Computed values

Hg2Mg3Se6Zn (No. 1)
functional: RPBE
energy of mixing from HgZn2Se3 and HgMg2Se3 in the Imm2 structure: 1.504 meV/atom